First-principles data

Crystal	Symmetry	Case	Functional	Remark	Result	expt.
ZnGeN2	R3m, #160	-	DFT (PBEsol)	-	formation energy -0.27 eV atom⁻¹	-
PF5	P63/mmc	-	r2SCAN+D3(BJ)	doubtful	average electron effective mass 0.69 m₀	-
rubidium vanadium iron oxide RbVFeO6	Imma, #74	-	PET-OMat-S (machine-learned potential)	without LO-TO splitting	top zone-centre optical mode 721 cm⁻¹	-
cesium sodium iodide CsNaI2	P-3m1, #164	on the lattice of CsInI2	GW (G₀W₀@PBE)	-	calculated minimum vertical band gap 5.300 eV	-
zirconium titanium oxide ZrTi3O8	C2/m, #12	at 12 GPa	PET-OMAD-S (machine-learned potential)	-	V/N 10.3 A^3/atom	-
CuSe	-	sheet	DFT-LDA	-	WF 5.85 eV	-
MgSnS2	P4/mmm	-	MACE-MPA-0 (machine-learned potential)	-	formation energy -0.79 eV atom⁻¹	-
sodium lithium tantalum oxide NaLiTa2O6	R32, #155	-	MACE-MPA-0+D3(BJ) (machine-learned potential)	-	formation energy -2.87 eV atom⁻¹	-
scandium aluminum nitride ScAlN2	P3m1, #156	-	DFT-LDA	-	lowest zone-center optical phonon frequency (negative if imaginary) 215.2 cm⁻¹	-
GaSb	I-4m2	-0.75% uniaxial strain along [110]	DFT (PBEsol)	-	density of states within about 0.2 eV of the Fermi energy 0.390 states/eV per atom; Fermi velocity averaged over the Fermi surface 12.08 10⁵ m/s; E_strain 0.565 meV/atom; uniaxial stress (tension positive) -0.913 GPa	-
alpha-CuInSe2	-	+2% uniaxial strain along [001]	DFT (PBE)	-	E_strain 1.031 meV/atom	-
tungsten chromium oxide W2CrO9	Cmmm, #65	-	PET-MAD-S 1.6 (machine-learned potential)	-	lowest zone-center optical phonon frequency (negative if imaginary) -684.6 cm⁻¹	-
Ge2SiC	R3m, #160	at 12 GPa	DFT (PBE)	-	V/N 14.2 A^3/atom	-
PdPt5GeSi5	Pm, #6	-	DFT (PBE)	-	mass density 11.90 g/cm³; average nearest-neighbor distance ⟨dNN⟩ 2.464 Å; a-axis length 6.087 Å; unit-cell edge length b 3.479 Å; unit-cell edge length c 8.536 Å; cell angle beta (conventional cell) 91.31 deg	-
Ca2In2O5	C2/c	-	SevenNet-l3i5 (machine-learned potential)	-	isotropic shear modulus μ (Hill approximation) 44.23 GPa; E_VRH 115.8 GPa; structural energy difference relative to the Ima2 form 86.04 meV/atom; ν (Hill average) 0.309; vL (polycrystal) 5.624 km/s; polycrystalline shear wave velocity 2.955 km/s	-
Ni	Fm-3m	-	revPBE	-	density of states within about 0.2 eV of the Fermi energy 1.662 states/eV per atom; Fermi velocity averaged over the Fermi surface 2.860 10⁵ m/s; near-EF spin polarization -79.19 %; highest spin magnetic moment among all atomic sites 0.705 μ_B	ordered moment = 0.6 μB (fcc, for Ni, 0 K, neutron diffraction)
strontium cobalt vanadium oxide Sr2CoVO6	Cm, #8	-	r2SCAN meta-GGA	-	magnetization M 0.40 μB per atom	-
InAlN2	P3m1	+1.6% biaxial strain in the (0001) plane, other dimensions held	WC	-	calculated minimum vertical band gap 0.967 eV	Al0.5In0.5N (alloy, wurtzite, P63mc): optical gap = 2.56 eV (film, sputtered on sapphire, degenerate n-type 10^20-10^21 cm-3, Burstein-Moss shifted)
Ag2PbBiI	P3m1	-	r2SCAN+rVV10	-	V/N 30.8 A^3/atom	-
BaFe2SnO6	R3	-	DFT (PBEsol)	-	mh* (harmonic average over directions) 1.771 m₀; highest spin magnetic moment among all atomic sites 3.667 μ_B	-
Hf2SnGeO8	Immm, #71	-2.4% biaxial strain in the (001) plane	r2SCAN+rVV10	-	mh* (harmonic average over directions) 1.631 m₀; E_strain 29.86 meV/atom; mean in-plane stress σ∥ (positive = tensile) -17.74 GPa	-
AuAg2CuIn12 intermetallic	Pmm2, #25	+1.6% biaxial strain in the (100) plane	r2SCAN meta-GGA	-	maximum first-shell bond length around gold 3.000 Å; strain component in the direction normal to (100) -1.475 %	-
zinc blende MgTe	-	-	DFT (PBEsol)	-	mean clamped-ion dielectric constant 5.604; n_avg (long-wavelength limit, mean over directions) 2.367; birefringence (ne − no) 0.000	-
In5P2Sb3	R3m, #160	-	DFT (PBEsol)	-	V/N 30.7 A^3/atom	-